Crystal & Symmetry & Case & Theory & Remark & Result \\
\hline
bare Co(0001) & - & P atom (bonded to 3 Co of the surface) of reacted PCl3 (split into P (on Co) and 3 × Cl (on Co)), coverage 1.19 per nm² & r2SCAN on r2SCAN+rVV10 geometries & other products may be lower & P Bader charge (ground state) -0.27 e; Bader atomic charge q(P) in the core-hole final state, hole charge counted -0.59 e; adsorbate Bader electron gain in the core-hole state (overstates charge transfer) 1.32 \\
non-passivated (11$\bar{2}$0) surface of 4H-SiC & - & P atom (in PH2; bonded to 2 H, and to C of the surface) of reacted PH3 (split into PH2 (on C) and H (on Si)), coverage 0.93 per nm² & r2SCAN on r2SCAN+rVV10 geometries & other products may be lower & P Bader charge (ground state) 1.44 e; Bader atomic charge q(P) in the core-hole final state, hole charge counted 0.22 e; adsorbate Bader electron gain in the core-hole state (overstates charge transfer) 1.03 \\
alpha-quartz GeO2 & P3121 & P on Ge's site next to a vacancy of Ge, charge -3, atom: P with 4 O at 1.47 to 1.60 Å, part of the defect & DFT-r2SCAN & - & net Bader charge on P in the ground state 3.74 e \\
zinc-blende InP & F-43m & Mg on In's site next to a vacancy of P, charge +2, atom: P with 1 Mg at 2.44 Å and 3 In at 2.53 to 2.57 Å, 2.4 Å from the defect & DFT-r2SCAN & - & net Bader charge on P in the ground state -1.12 e; defect-induced change in the Bader charge on phosphorus -0.30 e \\